Computed values

- hydroxyl-covered β-Ga₂O₃(010) surface bearing 5.8 terminal and 5.8 bridging OH groups nm⁻², reaction (O)2GaMe* + H2O → (O)2Ga(OH)* + CH4 (co-reactant's ligand exchange; following O-H* + GaMe3 → O-GaMe2* + CH4 and then O-H* + O-GaMe2* → (O)2GaMe* + CH4; the grafted Ga is bonded to two O and two OH of the surface), 1.37 nm² simulation cell: transition-state theory on RPBE//r2SCAN+rVV10 (remark: r2SCAN+rVV10 missed its lab check on barriers; a higher saddle may lie on the way; a lower path may exist; the barrier may be largely the molecule's release from another site) log10 k (s⁻¹) for barrier crossing from the adsorbed state, 400 °C 2.6
- amorphous InGaZnO₄ quenched at 270 K/ps, In atom (bonded to 5 O at 2.07 to 2.23 Å), quenched sample no. 4, free of defects: LAK on r2SCAN geometries (remark: such values missed their lab check, which had only other elements; a learned potential made the glass; the sign means little, as η is near 1) ¹¹⁵In NMR quadrupolar coupling parameter C_Q -115 MHz
- 4H-SiC (P63mc), N on C's site next to P on C's site, 4H polytype, charge +1, spin 1/2, on the hexagonal site of C and the hexagonal site of C, about C1 symmetry, nucleus: N with 4 Si at 1.88 to 1.90 Å, part of the defect, 1.88 Å from the atom with the most spin: DD-PBE0 on HSE06 geometries (remark: sensitive to the k-mesh) ¹⁴N isotropic hyperfine coupling constant 52.1 MHz, b(¹⁴N) in A∥ = a + 2b 1.31 MHz, e²Qq/h (¹⁴N) -0.75 MHz, local spin population from Voronoi analysis 0.052 electrons
- [Al(OH)₂(H₂O)₃]⁺(aq), trig. bipyramidal, 2S + 1 = 1: B3LYP-D4/C-PCM with no outer waters Al–OH distance 1.745 Å, d_min(Al–OH2) 1.895 Å, greatest aluminum–oxygen bond length to an aqua ligand 1.976 Å
- polar Pca2₁ phase of ZrO₂ with 12.5 cat.% Y and compensating vacancies on 3.12% of O sites, (111) film, biaxial strain ε = +2%, one quasi-random cation arrangement in a Zr₂₈Y₄O₆₂ cell: DFT-r2SCAN (remark: not checked against measurements; the polar phase is strongly distorted; a more distorted form of the stress-free polar phase is lower) lattice parameter a 5.334 Å, b-axis lattice constant 5.160 Å, c 5.195 Å
- gaseous TiF4(NH3)⁻, doublet, anion of: amminetetrafluorotitanium: ωB97X-D3(BJ) center-to-ligand d_min(Ti–F) 1.884 Å, maximum centre-to-ligand Ti–F distance 1.917 Å, Ti–N distance 2.366 Å, narrowest F–Ti–F angle 97 deg, maximum bond angle θ(F-Ti-F) 132 deg, smallest ∠(F–Ti–N) 78 deg
- vacuum-separated Hf₀.₅Zr₀.₅O₂ (100) slab containing 7 cation planes and constructed from the tetragonal structure (space group P42/nmc), orientation given in the axes of a 3.6 × 3.6 × 5.2 Å cell, Hf planes alternating with Zr planes, both faces clean: r2SCAN on r2SCAN+rVV10 geometries (remark: not checked against measurements) E(parent bulk) − E(monoclinic P21/c bulk) 113.7 meV per cation
- SrTiO₃ (#221), cubic perovskite structure, in tension along [100], other stresses relaxed: DFT-r2SCAN (remark: this method missed its lab check; in r2SCAN the structure is unstable, or nearly so, even before it's strained; earlier instabilities weren't tested) ideal strength in tension (first peak of the true stress vs. strain curve) 24.6 GPa